Simulation summary

## MoBr(CO)4 → Mo(CO)4 + Br (gas phase)
B2GP-PLYP-D3(BJ)//ωB97X-D3(BJ) results
remark: not checked against measurements
bond cleavage energy at 0 K: 2.48 eV

## gas-phase dissociation YCp → Y + Cp
CCSD(T)//ωB97X-D3(BJ) results
remark: not checked against measurements; a ground state's spin is unsure; an atom's spin-orbit lowering may be too small
bond cleavage energy at 0 K: 4.26 eV

## gas-phase dissociation Zr(SiH3)(OMe)3 → Zr(SiH3)(OMe)2 + OCH3
ωB97M-V//ωB97X-D3(BJ) results
remark: not checked against measurements
bond cleavage energy at 0 K: 5.10 eV

## the gas-phase dissociation TiCl2(NH2) → TiCl(NH2) + Cl
PBE0-D3(BJ)//ωB97X-D3(BJ) results
remark: not checked against measurements
bond cleavage energy at 0 K: 4.80 eV

## S(O)H → SO + H (gas phase)
CCSD(T)//ωB97X-D3(BJ) results
remark: not checked against measurements
bond cleavage energy at 0 K: 2.45 eV

## CrO2Br → CrO2 + Br (gas phase)
CCSD(T)//ωB97X-D3(BJ) results
remark: not checked against measurements; some of this molecule's thresholds have a large triples correction; spin-contaminated
bond cleavage energy at 0 K: 3.07 eV

## the gas-phase dissociation BI → B + I
r2SCAN-D4//ωB97X-D3(BJ) results
remark: not checked against measurements
bond cleavage energy at 0 K: 3.48 eV

## the gas-phase dissociation Ti(NMe2)3 → Ti(NMe2)2 + NMe2
B2GP-PLYP-D3(BJ)//ωB97X-D3(BJ) results
remark: not checked against measurements
bond cleavage energy at 0 K: 3.66 eV

## MnCl(CO) + CO dissociation channel of the isolated MnCl(CO)2 molecule
r2SCAN-D4//ωB97X-D3(BJ) results
remark: not checked against measurements
bond cleavage energy at 0 K: 0.86 eV

## CuCl + C2H4 dissociation channel of the isolated CuCl(C2H4) molecule
ωB97M-V//ωB97X-D3(BJ) results
remark: not checked against measurements
bond cleavage energy at 0 K: 1.57 eV

## gas-phase dissociation GaCl3(thf) → GaCl3 + THF, thf: tetrahydrofuran
B2GP-PLYP-D3(BJ)//ωB97X-D3(BJ) results
remark: not checked against measurements
bond cleavage energy at 0 K: 1.30 eV

## gas-phase dissociation C4F10 → n-C3F7 + CF3, parent molecule: decafluorobutane
B2GP-PLYP-D3(BJ)//ωB97X-D3(BJ) results
remark: not checked against measurements
bond cleavage energy at 0 K: 3.72 eV

## gas-phase dissociation Rh(dmae)2 → Rh(dmae) + dmae, dmae: 2-dimethylaminoethoxo
ωB97M-V//ωB97X-D3(BJ) results
remark: not checked against measurements; a ground state's spin is unsure; spin-contaminated
bond cleavage energy at 0 K: 4.80 eV

## gas-phase dissociation Si(allyl)Cl3 → SiCl3 + allyl
B2GP-PLYP-D3(BJ)//ωB97X-D3(BJ) results
remark: not checked against measurements
bond cleavage energy at 0 K: 3.29 eV

## RuO2Cl2 → RuOCl2 + O (gas phase)
ωB97M-V//ωB97X-D3(BJ) results
remark: not checked against measurements; unsure, as CCSD(T) disagrees; a ground state's spin is unsure
bond cleavage energy at 0 K: 3.38 eV

## BH(CO) → B(CO) + H (gas phase)
ωB97M-V//ωB97X-D3(BJ) results
remark: not checked against measurements
bond cleavage energy at 0 K: 4.53 eV